- Co3Si in P6_3/mmc, Rh_Co, 1 in 18: HSE06 hybrid DFT substitution energy E_sub -0.85 eV
- CaCu2Zn2 in I4/mmm, Ag substituting for Zn, 1 in 10: MS-B86bl (remark: doubtful: it includes the strain energy of another functional's geometry) substitution energy E_sub 0.20 eV
- Ca2ScPd3, (101) thin film, about 10 Å thick (on the ordered crystal's own axes): r2SCAN meta-GGA electronic DOS in a window of about ±0.2 eV centered on the Fermi energy 0.548 states/eV per atom
- Hf4VN4 in I4/m, (100) slab, 13.8 Å film: DFT (PBEsol) nearest-neighbor distance averaged over all atoms 2.115 Å, film thickness measured between the outermost atomic centers 13.22 Å, minimum nearest-neighbour distance 1.926 Å
- Hf2TaSnS8 in P3m1, neutral V_S (site 7 of 8), 48-atom cell, from the pure elements: r2SCAN+D3(BJ) defect formation enthalpy ΔHf 4.57 eV
- MgCu2SiSe3Te in Cm, (010) slab, 12.2 Å film: HISS E_vac − E_CBM 3.49 eV
- RuWNiCuAl4 in Fmm2: r2SCAN-L (remark: doubtful: it includes the strain energy of another functional's geometry) E_f -0.37 eV atom⁻¹
- ScRhPt2 in P4/mmm: WC electronic DOS in a window of about ±0.4 eV centered on the Fermi energy 0.811 states/eV per atom
- Ag3Al5 in Cm: DFT (PBEsol) volume 16.2 Å3/atom
- Zn2SnGeP4 in I-4: PBE0-1/3 calculated largest energy gap near the Fermi level 3.114 eV, calculated energy gap between occupied and unoccupied states 3.114 eV
- NiAg8 in I4/mmm: EAM (force field) bulk modulus K 112 GPa
- La2PdGe2 in C2/m, (010) slab, 6.6 Å film: rev-vdW-DF2 electronic DOS in a window of about ±0.2 eV centered on the Fermi energy 0.814 states/eV per atom
- YIrPtSi2 in P4/nmm, (100) slab, 8.2 Å film: r2SCAN+D3(BJ)-ATM work function 4.44 eV
- TiMo2S6 in Cm, Sb_Mo (site 2 of 2), 1 in 6: DFT-LDA electronic DOS in a window of about ±0.4 eV centered on the Fermi energy 0.379 states/eV per atom
- rocksalt ScS in Fm-3m, Zn_Sc, 12.5% Zn: r2SCAN meta-GGA electronic DOS in a window of about ±0.4 eV centered on the Fermi energy 0.595 states/eV per atom
- CaPtAl in P4/nmm: MACE-MPA-0 (machine-learned potential) bulk modulus K 61 GPa
- MoPt2Si3 in Pmc2_1, In_Si (next to 1 Mo, 5 Pt and 2 Si), 1 in 12: r2SCAN+SOC substitution energy E_sub 1.03 eV
- MgAg2TeSe4 in Imma, Li substituting for Mg, 1 in 4: SevenNet-l3i5 (machine-learned potential) substitution energy E_sub 0.62 eV
- Ba2SrSn2Sb4 in C2/m, (010) slab, 5.3 Å film: r2SCAN+rVV10 calculated energy band gap 0.24 eV
- zincblende AlAs, In_Al, 1 in 16: r2SCAN meta-GGA cell parameter a 5.701 Å, average nearest-neighbor distance at the 4-coordinate dopant site 2.609 Å, volume change per atom 1.329 %
- Ba2GaAl4Si3 in P-4m2, neutral Ga-on-Si antisite (4-fold site), 40-atom cell: r2SCAN meta-GGA (remark: doubtful) electronic DOS in a window of about ±0.4 eV centered on the Fermi energy 0.295 states/eV per atom
- scheelite CeNbO4, (001) slab, 5.6 Å film: DFT (PBEsol) magnetic moment 0.17 μB/atom
- Y3ScAl4 in Im-3m: DFT (PBEsol) bulk modulus K 71 GPa
- K2Pb2AsSb in P3m1, (11-20) surface, 8.8 Å film: DFT-LDA ionisation energy 2.99 eV
- Nb2PtNi in P4/mmm, Zn substituting for Ni, 1 in 8: PET-OMat-S (machine-learned potential) substitution energy E_sub 0.24 eV
- Ti4CoAl3 in Cm: DFT (PBEsol) calculated energy band gap 0.00 eV
- Zr6AuGa in Pm-3, Si_Ga, 1 in 4: GAM electronic DOS in a window of about ±0.4 eV centered on the Fermi energy 0.993 states/eV per atom
- BaCa2Mg in P4mm: PET-OMat-S (machine-learned potential) volume 41.8 Å3/atom
- GaAlS3 in Pnma, (010) slab, 3.6 Å film: DFT (PBEsol) surface energy σ 0.36 J/m²
- SrCa3Zr4O12 in Pm: MS0 effective mass of electrons 0.82 m_0
- Sr2YSbO6 in R-3, (11-20) slab, 8.8 Å film: HSE06 hybrid DFT surface energy σ 1.20 J/m²
- InAl2P3 in P3m1, neutral V_Al (site 1 of 4), 48-atom cell, from the pure elements: MACE-MPA-0 (machine-learned potential) defect formation enthalpy ΔHf 3.81 eV